We ran r²SCAN on an added Al atom in a-Ta75Si25 (relaxed from the largest voids, site-averaged) (remark: not checked against measurements; a learned potential made the glass) and found that its solution energy with respect to elemental bulk Al is 0.96 eV.

We ran rev-vdW-DF2 on the reaction PF3* → PF2* + F* on Al-terminated RuAl(100) (remark: this method missed its lab check; an adsorbate has partly split; the saddle has no imaginary mode on a rigid slab) and found that its activation energy from the adsorbed reactant is 0.01 eV.

When a cyclo[CH(SiI3)CHCHCHCH] adsorbate on IrSi(011) with Si termination (axes b < a < c) is calculated with r2SCAN+rVV10//rev-vdW-DF2 (remark: the same calculation in rev-vdW-DF2 missed its lab check on binding energies), the Gibbs adsorption energy within the harmonic approximation at 200 °C and 10 Pa is -0.72 eV, the Gibbs adsorption energy within the harmonic approximation at 300 °C and 10 Pa is -0.39 eV and the Gibbs adsorption energy within the harmonic approximation at 400 °C and 10 Pa is -0.06 eV.

When the gas-phase dissociative ionization e⁻ + CrMe → Cr + CH3⁺ + 2 e⁻ is calculated with B2GP-PLYP-D3(BJ)//ωB97X-D3(BJ) (remark: not checked against measurements), the thermochemical threshold E_th(0 K) is 11.66 eV.

When Ag2 Sr3 (R-3, No. 148) (r2SCAN-relaxed structure) is calculated with PBEsol + Boltzmann transport with a constant mean free path (remark: not checked against measurements), the transverse ordinary magnetoresistance Δρ/ρ_0 (three-axis mean, B × mean free path = 100 T·nm) is 6.6 %, the transverse ordinary magnetoresistance Δρ/ρ_0 (three-axis mean, B × mean free path = 1000 T·nm) is 110 %, the orbital Δρ_∥/ρ_0 averaged over three axes at Bℓ = 100 T·nm is 3.9 % and the orbital Δρ_∥/ρ_0 averaged over three axes at Bℓ = 1000 T·nm is 48 %.

We ran ωB97X-D3(BJ) on the transition state of the gas-phase oxidative addition Ru(cod)(CO)2 + NH3 → RuH(NH2)(cod)(CO)2 (singlet path; cod: 1,5-cyclooctadiene) and found that its r(N–H) for the bond being broken is 1.49 Å, its Mayer bond index of the breaking N···H bond is 0.20, its Ru···N separation in the nascent bond is 2.15 Å, its Mayer bond order of the developing ruthenium–nitrogen bond is 0.65, its Ru···H separation in the nascent bond is 1.63 Å and its Mayer bond order of the developing ruthenium–hydrogen bond is 0.60.

When a Si dangling bond (backed by three Si, a centre of the Pb family) near the interface of Si(001) surface covered with Si2N2O (0.8 Å into the Si from interface 1, total charge +1, reaction: Si-H + H on an anion → bare Si + H2) is calculated with r²SCAN (remark: one path at one site in one model; the same calculation in HSE06 missed its lab check), the E_IS − [E(DB⁰) + E(H2, gas) + E(h⁺ at Si VBM)] is 0.35 eV, the energy of the activated complex (ref. neutral DB alone, H2(g) and one hole at the Si VB edge) is 0.80 eV and the E_FS relative to isolated DB⁰ + H2(g) + h⁺ at the Si VBM is 0.42 eV.

When an O atom (bonded to 2 Ga and 1 Zn; 3.67 Å from the defect) at an O vacancy holding two H (charge +2; as one H on metal and a hydroxyl; the missing O was bonded to 2 Ga and 2 Zn; nearest metals Ga at 1.8 Å, Zn at 2.6 Å, Zn at 2.9 Å, Ga at 3.0 Å and Zn at 3.1 Å) in amorphous Ga-Zn mixed oxide with a molar Ga-to-Zn ratio of 1:1 is calculated with r²SCAN (remark: such values missed their lab check; a learned potential made the glass), the NQCC C_Q for ¹⁷O is 5.39 MHz and the asymmetry parameter η of the electric field gradient tensor is 0.45.

When Mo(CO)6 adsorbed on a full inhibitor layer of methanesulfonic acid (bound by MeSO3H + NH2* → CH3SO3* + NH3; 3.4 per nm²) on amorphous Si3N4 with 4.3 NH2 and 4.3 NH per 100 Å² of surface (1.16 nm² supercell) is calculated with transition-state theory on HSE06-D3(BJ)//r2SCAN+rVV10 (remark: not checked against measurements; one patch of a glass that a learned potential made; the slab has a lower form; with estimated vibrations), the Arrhenius activation energy for molecular desorption (250 °C) is 0.60 eV, the base-10 logarithm of the rate constant for desorption of the intact molecule in s⁻¹ at 150 °C is 9.3, the base-10 logarithm of the rate constant for desorption of the intact molecule in s⁻¹ at 250 °C is 10.7 and the base-10 logarithm of the rate constant for desorption of the intact molecule in s⁻¹ at 350 °C is 11.6.

When a Ga atom (bonded to 4 O; 3.61 Å from the defect) at an O vacancy holding two H (charge 0; as two H on metals; the missing O was bonded to 4 In; nearest metals In at 2.1 Å, In at 2.2 Å, In at 2.6 Å, In at 2.6 Å and In at 3.3 Å) in In-Ga-Zn oxide (amorphous, 4:2:3 metal atomic ratio) is calculated with r²SCAN (remark: such values missed their lab check; a learned potential made the glass), the ⁷¹Ga C_Q is -21.6 MHz and the asymmetry parameter η of the electric field gradient tensor is 0.54.

We ran ωB97M(2)//PBE0-D3(BJ) on the gas-phase reaction [CaBr2]2 → 2 CaBr2 (remark: not checked against measurements) and found that its dissociation enthalpy (T = 298 K) is 207.5 kJ/mol.

We ran r2SCAN with semicore states on an O atom (bonded to 1 Ga and 3 Zn at 1.86 to 2.06 Å) in In-Ga-Zn oxide (amorphous, 1:1:4 metal atomic ratio) (melt-quench model no. 4, without defects) (remark: such values missed their lab check; a learned potential made the glass) and found that its NQCC C_Q for ¹⁷O is -2.51 MHz.

When HNMe2 adsorbed on bare Cu(100) (coverage 0.99 per nm², intact) is calculated with rev-vdW-DF2 (remark: the same calculation in r2SCAN+rVV10 missed its lab check), the adsorption energy (negative if bound) is -0.96 eV.

We ran RPBE//rev-vdW-DF2 on the reaction SiBr(CH3)3* → SiBr(CH3)2* + CH3* on Mo(110) (remark: not checked against measurements) and found that its Δ_rE for separately adsorbed species is 1.30 eV.

When adsorbed CH2C(O)CHCCHC on Ir(111) is calculated with r2SCAN+rVV10//rev-vdW-DF2 (remark: the same calculation in rev-vdW-DF2 missed its lab check), the E_form (ref. CH4(g), H2O(g), H2(g)) is 6.36 eV.

When the gas-phase ion-pair formation e⁻ + InMe2(NHMe) → InMe(NHMe)⁺ + CH3⁻ + e⁻ is calculated with B2GP-PLYP-D3(BJ)//ωB97X-D3(BJ) (remark: not checked against measurements), the thermochemical threshold E_th(0 K) is 8.80 eV.